With DFT (r2SCAN), we obtain for grain boundary diffusion of Ge along the Σ5 (210)[001] symmetric tilt grain boundary in fcc Rh (remark: this method missed its lab check) an E_m of the Ge–vacancy complex on Rh sites, ∥ [001] of 1.03 eV, an E_m of the Ge–vacancy complex on Rh sites, ∥ [1-20] of 1.56 eV and a diffusion barrier of the Ge interstitial or interstitialcy along [001] of 1.10 eV.